Task: estimate the r²SCAN result for orthorhombic Zn(AsF<sub>6</sub>)F in Imma.
Answer: theoretical band gap 4.58 eV

Task: estimate the r²SCAN+rVV10 result for tetragonal KAuSe<sub>2</sub> in P4/mbm.
Answer: theoretical band gap 0.96 eV